With HSE06 on r²SCAN+rVV10 geometries, we obtain for cubic rocksalt (B1) Al₀.₇₅Sc₀.₂₅N doped with silicon on 6.25% of the cation sites, charge-balanced by vacancies on 2.08% of the cation sites (stress-free, one quasi-random Al32Sc12Si3N48 cell) (remark: not checked against measurements) a highest filled level relative to the wurtzite phase's (aligned at the anions) of 0.20 eV and a lowest empty level relative to the wurtzite phase's (aligned at the anions) of -0.86 eV.
With HSE06 on r²SCAN+rVV10 geometries, we obtain for zinc blende AlN with Mg on 8.33% of the cation sites and Ti on 8.33% of the cation sites (stress-free, one quasi-random Al40Mg4Ti4N48 cell) (remark: not checked against measurements) a highest filled level relative to the wurtzite phase's (aligned at the anions) of 0.21 eV and a lowest empty level relative to the wurtzite phase's (aligned at the anions) of 0.02 eV.
Calculations on sphalerite-structure AlN:(Zn,W) with 6.25 at.% Zn and 2.08 at.% W relative to all cations (stress-free, one quasi-random Al44Zn3WN48 cell) with HSE06 on r²SCAN+rVV10 geometries (remark: not checked against measurements) yield a highest filled level relative to the wurtzite phase's (aligned at the anions) of 0.01 eV and a lowest empty level relative to the wurtzite phase's (aligned at the anions) of 0.29 eV.
With HSE06 on r²SCAN+rVV10 geometries, we obtain for rock-salt Al₀.₆₇Sc₀.₃₃N doped with 50 at.% Ga (cation basis) (stress-free, one quasi-random Ga24Sc16Al8N48 cell) (remark: not checked against measurements) a highest filled level relative to the wurtzite phase's (aligned at the anions) of 0.69 eV and a lowest empty level relative to the wurtzite phase's (aligned at the anions) of -0.33 eV.
With HSE06 on r²SCAN+rVV10 geometries, we obtain for h-BN-like ZnO with 50% Mg substitution on the cation sublattice, layers constrained to be planar (stress-free, one quasi-random Zn24Mg24O48 cell) (remark: not checked against measurements) a highest filled level relative to the wurtzite phase's (aligned at the anions) of 0.43 eV and a lowest empty level relative to the wurtzite phase's (aligned at the anions) of 0.17 eV.
With HSE06 on r²SCAN+rVV10 geometries, we obtain for zb-AlN:Sc with Sc on 29.2% of cation sites (stress-free, one quasi-random Al34Sc14N48 cell) (remark: not checked against measurements) a highest filled level relative to the wurtzite phase's (aligned at the anions) of -0.15 eV and a lowest empty level relative to the wurtzite phase's (aligned at the anions) of -0.70 eV.
Calculations on rock-salt AlN doped with 4.17 at.% Er (cation basis) (stress-free, one quasi-random Al46Er2N48 cell) with HSE06 on r²SCAN+rVV10 geometries (remark: not checked against measurements; 4f levels left out) yield a highest filled level relative to the wurtzite phase's (aligned at the anions) of 0.94 eV and a lowest empty level relative to the wurtzite phase's (aligned at the anions) of 0.80 eV.
Calculations on zinc blende GaN with Zn on 6.25% of the cation sites and Mo on 2.08% of the cation sites (stress-free, one quasi-random Ga44Zn3MoN48 cell) with HSE06 on r²SCAN+rVV10 geometries (remark: not checked against measurements) yield a highest filled level relative to the wurtzite phase's (aligned at the anions) of -0.11 eV and a lowest empty level relative to the wurtzite phase's (aligned at the anions) of 0.23 eV.
With HSE06 on r²SCAN+rVV10 geometries, we obtain for vacancy-compensated Na-doped zinc-blende Zn₀.₆₇Mg₀.₃₃O (4.17% of cation sites substituted, 2.08% of O sites vacant) (stress-free, one quasi-random Zn30Mg16Na2O47 cell) (remark: not checked against measurements) a highest filled level relative to the wurtzite phase's (aligned at the anions) of 0.06 eV and a lowest empty level relative to the wurtzite phase's (aligned at the anions) of -0.17 eV.
Calculations on zinc blende AlN with Ge on 6.25% of the cation sites and compensating vacancies on 2.08% of the cation sites (stress-free, one quasi-random Al44Ge3N48 cell) with HSE06 on r²SCAN+rVV10 geometries (remark: not checked against measurements) yield a highest filled level relative to the wurtzite phase's (aligned at the anions) of 0.14 eV and a lowest empty level relative to the wurtzite phase's (aligned at the anions) of -0.96 eV.
Calculations on B1-phase AlN with Ca occupying 25% and Hf occupying 25% of cation sites (stress-free, one quasi-random Al24Ca12Hf12N48 cell) with HSE06 on r²SCAN+rVV10 geometries (remark: not checked against measurements) yield a highest filled level relative to the wurtzite phase's (aligned at the anions) of -0.18 eV and a lowest empty level relative to the wurtzite phase's (aligned at the anions) of -0.23 eV.
Calculations on B1-phase AlN with Ca occupying 4.17% and Hf occupying 4.17% of cation sites (stress-free, one quasi-random Al44Ca2Hf2N48 cell) with HSE06 on r²SCAN+rVV10 geometries (remark: not checked against measurements) yield a highest filled level relative to the wurtzite phase's (aligned at the anions) of 0.55 eV and a lowest empty level relative to the wurtzite phase's (aligned at the anions) of -0.15 eV.